Calculated properties

## Mg16Hf7ZrO32 [C2/m]
DFT-r2SCAN results
D_calc: 5.21 g/cm^3
energy relative to the most stable decomposition products: 90 meV per atom
cohesive energy of the solid: 6.24 eV/atom

## ErAlO3 [Pnma]
DFT-HSE06 results
remark: 4f moments left out
magnetization M: 0.00 μ_B/atom

## Bi2Se [P-3m1]
r2SCAN+rVV10 results
magnetization M: 0.00 μ_B/atom

## ScTi7Ta8C16 [P-1]
DFT-r2SCAN results
magnetization M: 0.00 μ_B/atom

## SiTe3 [P21/c]
DFT-r2SCAN results
formation enthalpy: -0.06 eV/atom

## Y15MoO18(O2)7 [Cm]
DFT-r2SCAN results
formation enthalpy: -3.13 eV/atom

## AcAl12 [I4/mmm]
DFT-r2SCAN results
formation enthalpy: -0.11 eV/atom

## Mn6Fe7 [P-1], (01-1) surface
DFT-r2SCAN results
WF: 3.92 eV